DFT results

Task: estimate the DFT-r2SCAN result for cubic CuPd₅Se₈ (space group F4̄3m, cubic).
Answer: NN Cu–Se separation 2.41 Å and NN Pd–Se separation 2.47 Å

Q: What does DFT-r2SCAN give for SrYIn6 (space group P4/mmm)?
A: The In–In nearest-neighbor distance is 3.28 Å, the NN Y–In separation is 3.28 Å and the NN Sr–In separation is 3.33 Å.

Task: estimate the DFT-r2SCAN result for trigonal TiNbSnC (space group P3̄m1, trigonal).
Answer: NN Ti–C separation 2.15 Å, NN Nb–C separation 2.19 Å and NN Ti–Sn separation 2.95 Å

Q: What does DFT-r2SCAN give for orthorhombic ScIr₆Ga₅ (space group Cmmm, orthorhombic)?
A: The NN Ir–Ga separation is 2.58 Å and the NN Sc–Ir separation is 2.69 Å.

Task: estimate the r2SCAN+U result for rhombohedral Ni₂FeRhO₆ (space group R3, rhombohedral).
Answer: NN Fe–O separation 1.94 Å, NN Rh–O separation 1.96 Å and NN Ni–O separation 1.99 Å

Task: estimate the DFT-r2SCAN result for PuCu2Si2 (space group I4/mmm).
Answer: Si–Si nearest-neighbor distance 2.35 Å, NN Cu–Si separation 2.38 Å and NN Pu–Si separation 3.07 Å

Task: estimate the DFT-r2SCAN result for orthorhombic Na₄Ag₂BiAs (space group Amm2, orthorhombic).
Answer: NN Ag–As separation 2.55 Å, NN Ag–Bi separation 2.78 Å, NN Na–As separation 3.11 Å and Na–Na nearest-neighbor distance 3.13 Å

Task: estimate the DFT-r2SCAN result for monoclinic Ni₅Pt₇ (space group C2/m, monoclinic).
Answer: NN Ni–Pt separation 2.55 Å

Task: estimate the DFT-r2SCAN result for Hf2Pd2Al (space group P4/mbm).
Answer: NN Hf–Pd separation 2.66 Å and NN Pd–Al separation 2.87 Å

Q: What does DFT-r2SCAN give for hexagonal Sc₆NiIn₂ (space group P6̄2m, hexagonal)?
A: The NN Sc–Ni separation is 2.61 Å and the NN Sc–In separation is 3.05 Å.

Q: What does DFT-r2SCAN give for monoclinic Pd₂Au₅Zn₅ (space group C2/m, monoclinic)?
A: The NN Pd–Zn separation is 2.55 Å and the NN Au–Zn separation is 2.62 Å.

Task: estimate the DFT-r2SCAN result for orthorhombic MgScGaO₄ (space group Imma, orthorhombic).
Answer: NN Ga–O separation 1.88 Å, NN Mg–O separation 2.09 Å and NN Sc–O separation 2.09 Å

Task: estimate the DFT-r2SCAN result for tetragonal Hf₂Pd₃Hg (space group P4mm, tetragonal).
Answer: NN Hf–Pd separation 2.75 Å, Pd–Pd nearest-neighbor distance 2.83 Å and NN Pd–Hg separation 2.87 Å

Q: What does DFT-r2SCAN give for LaBi2F11 (space group Ibam)?
A: The NN Bi–F separation is 2.12 Å and the NN La–F separation is 2.42 Å.

Q: What does DFT-r2SCAN give for orthorhombic Pt₅Cu₂Au (space group Pbam, orthorhombic)?
A: The NN Pt–Cu separation is 2.70 Å, the Pt–Pt nearest-neighbor distance is 2.72 Å and the NN Cu–Au separation is 2.74 Å.

Task: estimate the DFT-r2SCAN result for monoclinic BaAcTcN₄ (space group P2₁/m, monoclinic).
Answer: NN Tc–N separation 1.79 Å, NN Ac–N separation 2.58 Å and NN Ba–N separation 2.83 Å

Task: estimate the r2SCAN+U result for tetragonal KCeCu₂F₈ (space group I422, tetragonal).
Answer: NN Cu–F separation 1.90 Å, NN Ce–F separation 2.38 Å and NN K–F separation 2.64 Å

Q: What does DFT-r2SCAN give for rhombohedral Y₂Pd₃Au₃ (space group R32, rhombohedral)?
A: The NN Pd–Au separation is 2.68 Å and the NN Y–Pd separation is 2.96 Å.

Q: What does DFT-r2SCAN give for AuCu3-type YSn₃ (space group Pm3̄m, cubic)?
A: The NN Y–Sn separation is 3.32 Å.

Q: What does DFT-r2SCAN give for hexagonal Mg₃Zn₄ (space group P6₃/m, hexagonal)?
A: The Zn–Zn nearest-neighbor distance is 2.76 Å and the NN Mg–Zn separation is 2.78 Å.

Task: estimate the r2SCAN+rVV10 result for monoclinic NaHgGaBr₄ (space group C2/m, monoclinic).
Answer: NN Ga–Br separation 2.29 Å, NN Na–Br separation 2.84 Å and NN Hg–Br separation 3.38 Å

Task: estimate the r2SCAN+rVV10 result for tetragonal Rb₂SnI₂Cl₂ (space group I4/mmm, tetragonal).
Answer: NN Sn–Cl separation 2.74 Å, NN Sn–I separation 3.14 Å and NN Rb–Cl separation 3.61 Å

Q: What does DFT-r2SCAN give for FeAl5 (space group Pmma)?
A: The NN Fe–Al separation is 2.43 Å.

Task: estimate the DFT-r2SCAN result for orthorhombic Ba₂RhIrIn₄ (space group Amm2, orthorhombic).
Answer: NN Rh–In separation 2.79 Å, NN Ir–In separation 2.80 Å, NN Ba–Rh separation 3.07 Å and NN Ba–Ir separation 3.12 Å